Simulation summary

With SevenNet-l3i5 (machine-learned potential), we obtain for a Ge dopant on a Nb site (12-fold site) in Nb<sub>5</sub>Te<sub>4</sub> (I4/m) (1 out of 15) a substitution energy E<sub>sub</sub> of -0.16 eV.
With r²SCAN, we obtain for a Hf dopant on a Sn site in stannite Cu<sub>2</sub>HgSnSe<sub>4</sub> (I-42m) (1 out of 4) a substitution energy E<sub>sub</sub> of -2.15 eV.
Calculations on C substituting for B in La3Pt9ZnB2 (P-3m1) (1 in 4) with HSE yield a substitution energy E<sub>sub</sub> of 2.26 eV.
With HSE, we obtain for Ac substituting for Ba in BaY2O4 (Cmcm) (1 in 4) a substitution energy E<sub>sub</sub> of 0.15 eV.
Calculations on a Zn dopant on a Pd site (4-fold site) in LaPd<sub>2</sub>Al<sub>2</sub> (P4/nmm) (1 out of 16) with PET-MAD-S 1.6 (machine-learned potential) yield a substitution energy E<sub>sub</sub> of 0.92 eV.
With DFT-LDA, we obtain for Cd substituting for Al in Cu2ZnAlSe4 (I-42m) (1 in 4) (remark: doubtful: it includes the strain energy of another functional's geometry) a substitution energy E<sub>sub</sub> of 1.66 eV.
With r2SCAN+rVV10, we obtain for a Cl dopant on an O site in MoOBr<sub>4</sub> (I4) (1 out of 5) a substitution energy E<sub>sub</sub> of 2.07 eV.
Calculations on a Ge dopant on a Ga site (site 5 of 7) in Ga<sub>7</sub>AlTe<sub>4</sub>Se<sub>4</sub> (P3m1) (1 out of 21) with HSE06+D3(BJ) (remark: doubtful: it includes the strain energy of another functional's geometry) yield a substitution energy E<sub>sub</sub> of 1.50 eV.
Calculations on a Nb dopant on a Ta site in TiTaMoAl (P4mm) (1 out of 8) with r2SCAN+SOC (remark: doubtful: it includes the strain energy of another functional's geometry) yield a substitution energy E<sub>sub</sub> of 0.00 eV.
With r²SCAN, we obtain for an In dopant on a Ga site (site 1 of 3) in Ga<sub>3</sub>Al<sub>3</sub>AsSb<sub>5</sub> (Pm) (1 out of 6) a substitution energy E<sub>sub</sub> of 0.03 eV.
With BEEF-vdW, we obtain for a Ni dopant on a Pt site in TiTaPtAl<sub>3</sub> (Amm2) (1 out of 6) (remark: doubtful: it includes the strain energy of another functional's geometry) a substitution energy E<sub>sub</sub> of 0.99 eV.
Calculations on a Tl dopant on an In site (site 2 of 3) in In<sub>2</sub>GaAlSb<sub>4</sub> (P-4m2) (1 out of 8) with MACE-MPA-0 (machine-learned potential) yield a substitution energy E<sub>sub</sub> of 0.53 eV.
Calculations on a Ge dopant on an As site (next to 4 Al) in InAl<sub>3</sub>As<sub>2</sub>Sb<sub>2</sub> (P3m1) (1 out of 8) with GAM yield a substitution energy E<sub>sub</sub> of 0.93 eV.
With BEEF-vdW, we obtain for Sn substituting for Sb (next to 4 Al) in In2Al3As3Sb2 (Imm2) (1 in 10) (remark: doubtful: it includes the strain energy of another functional's geometry) a substitution energy E<sub>sub</sub> of 1.24 eV.
With r2SCAN+D3(BJ), we obtain for Sb substituting for Bi (site 1 of 2) in BiS2 (C2/m) (1 in 12) a substitution energy E<sub>sub</sub> of 0.36 eV.
Calculations on a Ti dopant on a vanadium site in VIr<sub>2</sub>Co (P4/mmm) (1 out of 8) with HSE (remark: doubtful: it includes the strain energy of another functional's geometry) yield a substitution energy E<sub>sub</sub> of -1.13 eV.